Formula	Space group	Functional	Remark	Result
AgBi2Se3Cl	No. 11	HSE06 with spin–orbit coupling	-	undoped electrical conductivity over relaxation time at 600 K 0.0035 ×10¹⁸ per Ω m s; undoped electrical conductivity over relaxation time at 900 K 0.093 ×10¹⁸ per Ω m s
LaCu2GaSi	P4/nmm	r2SCAN meta-GGA	-	ħω_p,a 5.4 eV; c-axis plasma frequency 4.7 eV
BaAs2	No. 7	r2SCAN+rVV10 and r2SCAN	signs depend on the cell's orientation	piezoelectric tensor component e31 -0.11 C/m²; piezoelectric tensor component e32 -0.09 C/m²; piezoelectric tensor component e33 0.22 C/m²; piezoelectric tensor component e35 0.17 C/m²
TaMnCoGa	F-43m	r2SCAN meta-GGA	-	static dielectric constant 58.0